## SrCo2Ge2O7 [Pmn21]
r2SCAN meta-GGA results
net magnetic moment μ: 0.00 μ_B/atom

## CoAgCuAl [I-4m2], -2% biaxial strain in the (001) plane
DFT (PBEsol) results
net magnetic moment μ: 0.00 μ_B/atom

## intermetallic MnFePd3Ni3 [P-4m2]
DFT (PBE) results
net magnetic moment μ: 1.21 μ_B/atom

## intermetallic IrNiCu [P3m1]
DFT (PBE) results
net magnetic moment μ: 0.22 μ_B/atom

## Ti2Ta2Co2C (titanium tantalum cobalt carbide) [I-4m2]
DFT (PBE) results
net magnetic moment μ: 0.02 μ_B/atom

## Sr2MnSbO6 [I4/mmm]
PBE+U results
net magnetic moment μ: 0.40 μ_B/atom

## Ni3Ga [Pm-3m]
DFT-LDA results
net magnetic moment μ: 0.12 μ_B/atom
lab value: Ni3Ga (Pm-3m): saturation moment per atom 0.029 μB (doped with 0.1 at.% Fe; printed per Fe atom, magnetization)

## SrCo2Ge2O8 [P1]
r2SCAN meta-GGA results
net magnetic moment μ: 0.61 μ_B/atom

## Fe [I4/mmm]
DFT (PBEsol) results
net magnetic moment μ: 0.00 μ_B/atom
lab value: Fe (bct, I4/mmm): saturation moment per atom 2.2 μB (40 K, 0.8 nm film on MgO(001), Au capped, polarised neutron reflection)

## MnVO2S2 [Pm], at 8 GPa
DFT (PBEsol) results
net magnetic moment μ: 0.37 μ_B/atom

## cubic SrRuO3 [Pm-3m]
DFT-LDA results
remark: doubtful
net magnetic moment μ: 0.23 μ_B/atom
lab value: SrRuO3 (orthorhombic): saturation moment per atom 0.28 μB (low temperature)

## Lu2TiAlO6 (lutetium titanium aluminum oxide) [I4/m]
revPBE results
net magnetic moment μ: 0.09 μ_B/atom

## MnNbO4 (manganese niobium oxide) [Cmmm], at 15 GPa
DFT (PBEsol) results
net magnetic moment μ: 0.44 μ_B/atom

## Sr2TiMnO6 [P4/mmm], P4/mmm order with 33% unlike pairs
DFT (PBE) results
net magnetic moment μ: 0.30 μ_B/atom

## HfZrV2S8 (hafnium zirconium vanadium sulfide) [P2/m], spins alternating (001) planes
PBE+D3(BJ) results
net magnetic moment μ: 0.01 μ_B/atom

## L12 Fe3Ge
PW91 results
net magnetic moment μ: 1.59 μ_B/atom
lab value: saturation moment per atom 1.65 μB (cubic L1_2 (ε1), 0 K)